First-principles data

vanadium monotelluride (Cmcm), +2.4% axial strain along [100] at fixed cross-section / DFT (LDA) / largest spin moment on one atom: 2.396 μB
TaPd7 (I4/mmm), +1.5% biaxial strain in the (110) plane / GFN1-xTB (tight binding) / energy relative to the unstrained cell: 5.133 meV/atom / mean in-plane stress, positive in tension: 3.471 GPa
PtSbSe (Pmn2_1) / DFT (r2SCAN) / lowest optical phonon at the zone centre (negative if imaginary): 68.51 cm⁻¹
Zr2CuAu3 (P4mm) / MACE-MPA-0 (machine-learned potential) / formation energy: -0.47 eV/atom
MgMn4S3Se2 (R3m), on the lattice of MgCd4S3Se2 / DFT (r2SCAN) / elastic constant C44: 16.59 GPa / largest spin moment on one atom: 4.601 μB / Poisson's ratio (Hill average): 0.291 / longitudinal speed of sound in a polycrystal: 4.531 km/s / transverse speed of sound in a polycrystal: 2.459 km/s / elastic Debye temperature: 275.1 K
In3Ga5C6 (Pm) / DFT (r2SCAN) / formation energy: 0.67 eV/atom
AlGaP2Te4Se4 (P1) / DFT (PBEsol) / volume: 28.2 Å³/atom
In2Ga3P4As (Cm), -2% uniaxial strain along [100] / hybrid DFT (HSE06) / lattice constant a: 13.03 Å / lattice constant b: 4.009 Å / lattice constant c: 9.835 Å / density: 4.693 g/cm³ / mean distance to the nearest neighbour: 2.400 Å / shortest distance from Ga to its first shell of neighbours: 2.356 Å
Pt2In (P6_3/mmc), (0001) in-plane biaxial strain of -1% / DFT (LDA) / density of states within about 0.2 eV of the Fermi level: 0.288 states/eV per atom
Ti5VC2 (Pm) / PET-OMat-S (machine-learned potential) / volume: 14.1 Å³/atom
sodium aluminum tungstate (P-3m1), keeping the InAlW2O8 lattice / HSE06+BSE / binding energy of the lowest direct exciton: 2.866 eV / energy of the lowest bright exciton: 3.735 eV / reflectance at 589 nm: 7.389 % / refractive index at 589 nm: 1.747; vs experiment: unstrained NaAlW2O8 (orthorhombic): refractive index = 1.702 (at 589 nm, greatest principal value)
GaBr2I (C2/m), at a pressure of 4 GPa / optB88-vdW (remark: doubtful) / mean electron effective mass: 0.47 m_e